{"compound": "SbAs", "space_group": "R3m, rhombohedral", "system": "+1.5% [11-20]/[0001] shear strain", "method": "r2SCAN meta-GGA", "⟨d_NN⟩ [angstrom]": 2.725, "shortest bond length from As to its first coordination sphere [angstrom]": 2.725, "longest As–neighbour distance in the first coordination sphere [angstrom]": 2.736}